r2SCAN run on Pb5Sn2S5Se2 [Cm, monoclinic], bismuth incorporated on the lead sublattice (Bi_Pb) (site 1 of 5), 1 in 15 finished: a-axis lattice constant = 7.352 angstrom, unit-cell edge length b = 4.192 angstrom, length of lattice vector c = 24.56 angstrom, avg. dopant–NN distance (6 neighbors) = 2.934 angstrom, volume change per atom = 0.172 %
r2SCAN run on Y2Pt4InAl, (10-10) film, about 8 Å thick, with Ni for the outermost Pt finished: vacuum work function = 3.52 eV
optB88-vdW run on HfAuCuIn [F-43m], (110) surface, 6.9 Å film (remark: doubtful: it includes the strain energy of another functional's geometry) finished: specific surface energy = 1.31 J m⁻²
vdW-DF2 run on PtAl8 [I4/mmm, tetragonal], iridium incorporated on the platinum sublattice (Ir_Pt), 1 in 8 finished: N(E) within ~0.4 eV of EF = 0.398 states/eV per atom
HSE06 run on In2PSb [I-42d] finished: hole effective mass (harmonic mean over directions) = 0.115 m_e
PBEsol run on orthorhombic PtSi [Pnma] finished: N(E) within ~0.4 eV of EF = 0.235 states/eV per atom
PET-OMat-S (machine-learned potential) run on Sr2Ca2MgAg [P-1] finished: Hill shear modulus = 5.24 GPa, isotropic Young's modulus in the Voigt–Reuss–Hill (VRH) scheme = 14.40 GPa, maximum zone-centre vibrational frequency of the computational cell = 187.6 cm⁻¹, Hill-averaged Poisson ratio = 0.375, longitudinal sound velocity vl (polycrystalline) = 3.051 km s⁻¹, aggregate shear-wave velocity VS = 1.365 km s⁻¹
r2SCAN run on ScHf5C6 [C2/m], (010) surface, 14.7 Å film finished: average nearest-neighbor distance = 2.260 angstrom, film thickness measured between the outermost atomic centers = 13.08 angstrom, shortest interatomic distance d_min = 2.160 angstrom
r2SCAN run on (010)-oriented SrTeO4 surface [P2/c, monoclinic], 6.0 Å film finished: calculated smallest valence-to-conduction band gap at the same k-point = 2.748 eV
r2SCAN run on Ta5W4Ru, (110)-oriented film, about 9 Å thick finished: N(E) within ~0.2 eV of EF = 0.752 states/eV per atom
mBEEF run on Cr8C5P3 [C2] (remark: doubtful: it includes the strain energy of another functional's geometry) finished: alloy formation enthalpy from the Cmcm parent compounds CrP and CrC = 133.1 meV atom⁻¹
PET-OMat-S (machine-learned potential) run on SrY3Zn4 [P4/mmm, tetragonal], barium incorporated on the strontium sublattice (Ba_Sr), 1 in 4 finished: substitutional energy = 0.48 eV
HSE06 run on Zr8Rh [I4/mmm, tetragonal] finished: formation energy per atom = -0.09 eV atom⁻¹
PET-OMat-S (machine-learned potential) run on Ag5Al3 [C2/m, monoclinic], neutral silver vacancy (V_Ag) (site 2 of 3), 24-atom cell, Ag-rich finished: formation energy = 0.66 eV
LDA run on SrIrIn2, (001)-oriented film, about 8 Å thick finished: calculated electronic band gap = 0.00 eV
r2SCAN run on TiHf2NbC4 [P2/m, monoclinic], neutral hafnium vacancy (V_Hf) (site 2 of 2), 32-atom cell, from the pure elements finished: formation energy = 7.70 eV